Computed values

## MoCp adsorbed on Mo(110) precovered with 10.7 O per nm², 1.12 nm² cell
r2SCAN+rVV10//rev-vdW-DF2 results
remark: the same calculation in rev-vdW-DF2 missed its lab check on clean surfaces; the layer has a lower arrangement that the search missed
formation energy referenced to solid Mo and gas-phase CH₄ and H₂: 5.47 eV

## interstitial H near the interface of SiO2 on Si0.75Ge0.25(110) strained to Si, 0.1 Å into the Si0.75Ge0.25 from interface 2, bonded to 2 Si at charge +1, bonded to 1 Si at charge -1, Fermi level at the VBM of Si0.75Ge0.25, against H2 molecules
HISS results
remark: one site in one model; not checked against measurements
formation energy (q = 0): 1.52 eV
formation energy (q = -1): 2.00 eV

## CCHCO* on Rh(111)
r2SCAN+rVV10//rev-vdW-DF2 results
remark: the same calculation in rev-vdW-DF2 missed its lab check; the slab's lower magnetic state isn't used
formation energy relative to CH₄(g), H₂O(g) and H₂(g): 3.99 eV

## SiHF₂* on Ir(211)
RPBE//rev-vdW-DF2 results
remark: the same calculation in rev-vdW-DF2 missed its lab check
formation energy relative to HF(g), SiH₄(g) and H₂(g): -3.12 eV

## O interstitial in amorphous In-Ga-Zn-O (In:Ga:Zn = 2:3:1), at a site where it rests at charge 0 as a peroxide ion, with O bonded to Ga at 1.89 Å, In at 2.37 Å, and O bonded to Ga at 1.94 Å, In at 2.20 Å, Fermi level at the conduction band minimum, against ½O2
DFT-HSE06 results
remark: a learned potential made the glass; not checked against measurements, and a related check on crystals missed; a single hole may be bound too weakly; one site in one model
defect formation energy, q = -1: 0.57 eV

## fluorine interstitial (F_i) in amorphous In-Ga oxide with In:Ga = 1:5, at a site where it rests at charge -1 as a fluoride ion, with F bonded to Ga at 1.86 Å, Ga at 2.16 Å, Fermi level at the conduction band minimum, against ½F2
DFT-r2SCAN results
remark: a learned potential made the glass; not checked against measurements; one site in one model
defect formation energy, q = -1: -3.17 eV

## SiF₂N(CH₃)₂ on the silicon-terminated (021) surface of C49-phase TiSi₂ (lattice parameters a < c < b)
r2SCAN+rVV10//rev-vdW-DF2 results
remark: the same calculation in rev-vdW-DF2 missed its lab check
ΔEf (references: CH₄(g), NH₃(g), SiH₄(g), HF(g), H₂(g)): -2.12 eV

## atomic H coadsorbed with 11.8 preadsorbed O atoms per nm² on Ru(0001), 1.02 nm² cell
optB88-vdW//rev-vdW-DF2 results
remark: the same calculation in rev-vdW-DF2 missed its lab check on clean surfaces
ΔE_form, H₂(g) reference: -0.07 eV
change in adsorption energy relative to the clean surface (positive = weaker binding): 0.49 eV

## Mo(PF₃)₂ adsorbate on the Si termination of hexagonal MoSi₂(101̄1)
rev-vdW-DF2 results
remark: this method missed its lab check
energy of formation from Mo(s), HF(g), PH₃(g) and H₂(g): -4.53 eV

## interstitial O in amorphous InGaZnO4 (cooled at 270 K/ps), at a site where it rests at charge 0 as a peroxide ion, with O bonded to Zn at 1.91 Å, Ga at 2.05 Å, and O bonded to Ga at 1.98 Å, Zn at 1.99 Å, Fermi level at the conduction band minimum, against ½O2
DFT-r2SCAN results
remark: a learned potential made the glass; not checked against measurements, and a related check on crystals missed; a single hole may be bound too weakly; one site in one model
defect formation energy, q = -1: -0.35 eV

## N-for-O substitution in amorphous In-Ga oxide with 1 In to every 2 Ga, at an O site originally bonded to Ga at 1.83 Å, In at 2.06 Å, In at 2.15 Å, Fermi level at the conduction band minimum, against ½N2 and ½O2
DFT-r2SCAN results
remark: a learned potential made the glass; not checked against measurements, and a related check on crystals missed; one site in one model
defect formation energy, q = +1: 4.68 eV
defect formation energy, q = -1: 3.23 eV

## B2* on γ-TiAl(110) with Al termination
rev-vdW-DF2 results
remark: this method missed its lab check
ΔEf [BH₃(g)/H₂(g) reference]: -1.73 eV

## SiH(ads) on IrSi(011) (b < a < c setting) with outermost Si layer
rev-vdW-DF2 results
remark: this method missed its lab check
ΔEf [SiH₄(g)/H₂(g) reference]: -0.96 eV

## near-interface O vacancy in SiO₂/Si(001), 3.9 Å into the amorphous SiO2 from interface 2, at a site bonded to 2 Si, Fermi level at the VBM of Si, against O2 molecules
HISS results
remark: one site in one model; not checked against measurements
formation energy (q = 0): 5.97 eV

## F-for-O substitution in amorphous In-Zn oxide with 1 In to every 2 Zn, at an O site originally bonded to Zn at 1.92 Å, Zn at 1.99 Å, Zn at 2.06 Å, In at 2.28 Å, Fermi level at the conduction band minimum, against ½F2 and ½O2
DFT-r2SCAN results
remark: a learned potential made the glass; not checked against measurements; one site in one model; includes a lasting rearrangement of the glass
defect formation energy, q = +1: -1.57 eV

## CHCHCHCHCH* on Cu(111)
rev-vdW-DF2 results
remark: this method missed its lab check
ΔEf [CH₄(g)/H₂(g) reference]: 6.70 eV

## SiH₂CH₃ adsorbed on Si-terminated MnP-type RhSi(011) (axes b < a < c)
r2SCAN+rVV10//rev-vdW-DF2 results
remark: the same calculation in rev-vdW-DF2 missed its lab check
formation energy relative to CH₄(g), SiH₄(g) and H₂(g): -1.14 eV

## interstitial H near the interface of amorphous HfO2 on amorphous InGaZn4O7, 3.4 Å into the amorphous InGaZn4O7 from interface 1, bonded to 1 O at charge +1, bonded to 2 Zn at charge -1, Fermi level at the VBM of amorphous InGaZn4O7, against H2 molecules
DFT-r2SCAN results
remark: one site in one model; not checked against measurements
formation energy (q = +1): -2.01 eV
formation energy (q = -1): 2.86 eV

## a-Ga₂O₃ with interstitial O, at a site where it rests at charge 0 as a peroxide ion, with O bonded to Ga at 1.88 Å, Ga at 2.08 Å, and O bonded to Ga at 1.88 Å, Ga at 2.01 Å, Fermi level at the conduction band minimum, against ½O2
DD-PBE0 results
remark: a learned potential made the glass; not checked against measurements, and a related check on crystals missed; a single hole may be bound too weakly; one site in one model; a lower form of another sort isn't counted
defect formation energy, q = -1: -0.90 eV

## surface-bound MoN(PF₃)₂ on (001)-oriented, Mo/N-terminated beta-phase Mo₂N
optB88-vdW//rev-vdW-DF2 results
remark: the same calculation in rev-vdW-DF2 missed its lab check
E_form (ref. Mo(s), HF(g), PH₃(g), NH₃(g), H₂(g)): -4.98 eV

## fluorine interstitial (F_i) in amorphous Ga-Zn oxide with Ga:Zn = 5:1, at a site where it rests at charge -1 as a fluoride ion, with F bonded to Ga at 1.95 Å, Ga at 2.08 Å, Ga at 2.28 Å, Fermi level at the conduction band minimum, against ½F2
DFT-r2SCAN results
remark: a learned potential made the glass; not checked against measurements; one site in one model
defect formation energy, q = -1: -3.57 eV

## SiClN(CH₃)₂ adsorbate on TaSi₂(101̄2), Si-terminated
optB88-vdW//rev-vdW-DF2 results
remark: the same calculation in rev-vdW-DF2 missed its lab check
ΔEf (references: CH₄(g), NH₃(g), SiH₄(g), HCl(g), H₂(g)): -0.70 eV

## SiHI2 adsorbed on Si-terminated NiSi2(111)
optB88-vdW//rev-vdW-DF2 results
remark: the same calculation in rev-vdW-DF2 missed its lab check
formation energy relative to HI(g), SiH₄(g) and H₂(g): -2.58 eV

## N on O's site in amorphous In-Ga-Zn oxide (In:Ga:Zn = 1:1:2), at an O site originally bonded to Ga at 1.90 Å, Zn at 2.08 Å, In at 2.09 Å, Zn at 2.25 Å, Fermi level at the conduction band minimum, against ½N2 and ½O2
DFT-r2SCAN results
remark: a learned potential made the glass; not checked against measurements, and a related check on crystals missed; one site in one model
defect formation energy, q = -1: 3.33 eV

## CH on the Al/Ni-terminated (110) surface of NiAl
RPBE//rev-vdW-DF2 results
remark: the same calculation in rev-vdW-DF2 missed its lab check
ΔEf [CH₄(g)/H₂(g) reference]: 1.81 eV

## N on O's site in amorphous In-Ga-Zn oxide (In:Ga:Zn = 4:1:1), at an O site originally bonded to Ga at 1.98 Å, Zn at 2.05 Å, In at 2.11 Å, In at 2.21 Å, Fermi level at the conduction band minimum, against ½N2 and ½O2
DFT-r2SCAN results
remark: a learned potential made the glass; not checked against measurements, and a related check on crystals missed; one site in one model; may include the glass's own relaxation
defect formation energy, q = -1: 4.19 eV

## CHC(CH)N adsorbate on CoSi₂(111), Si-terminated
rev-vdW-DF2 results
remark: this method missed its lab check
formation energy relative to CH₄(g), NH₃(g) and H₂(g): 4.37 eV

## CCHNCC* on Ni(111)
optB88-vdW//rev-vdW-DF2 results
remark: the same calculation in rev-vdW-DF2 missed its lab check
formation energy relative to CH₄(g), NH₃(g) and H₂(g): 6.35 eV

## an O vacancy near the interface of amorphous Al2O3 on β-Ga2O3(-201), 3.1 Å into the β-Ga2O3 from interface 2, at a site bonded to 3 Ga, Fermi level at the VBM of β-Ga2O3, against O2 molecules
DFT-r2SCAN results
remark: one site in one model; not checked against measurements
formation energy (q = +2): 0.13 eV
formation energy (q = +1): 2.69 eV
formation energy (q = 0): 4.90 eV

## cyclo[C(CH₂)CCHCHCH](ads) on Pt(111)
optB88-vdW//rev-vdW-DF2 results
remark: the same calculation in rev-vdW-DF2 missed its lab check
ΔEf [CH₄(g)/H₂(g) reference]: 5.94 eV